Simulation summary

formula, symmetry, system, functional, remark, result, experiment
wurtzite AlN, P63mc, -, PBE, -, computed widest gap near the Fermi level 4.034 eV; computed gap between filled and empty levels 4.034 eV, "band gap 6.2 eV (adamantine, 300 K)"
MgHgGeSe4, C2, -, PBE, -, volume 27.6 Å³ per atom, -
SrCu2O3 (strontium copper oxide), Cmmm, "(100) surface plane, film thickness 7.8 Å", r2SCAN, -, mean distance to the nearest neighbour 1.981 Å; distance between the film's outermost nuclei 5.973 Å; shortest distance between two atoms 1.863 Å, -
Al4NiAg3 intermetallic, R-3m, -, SevenNet-0 (machine-learned potential), -, volume 15.8 Å³ per atom, -
CsSrBr2Cl, Pm, -, LAK, -, computed band gap 4.95 eV, -
ordered In0.5Ga0.5S, P3m1, "two-dimensional structure, 4L", PBE+D3(BJ), doubtful, electron affinity 5.36 eV, -
rock-salt InN, Fm-3m, -, LDA, "doubtful: the average over energy may be far from the value at the Fermi level itself, and can even change the other way", density of states within about 0.4 eV of the Fermi level 0.191 states/eV per atom, -
Pd3PtTe4 (palladium platinum telluride), P-3m1, "(10-10) surface plane, film thickness 10.8 Å", PBEsol, -, surface energy 0.56 J/m², -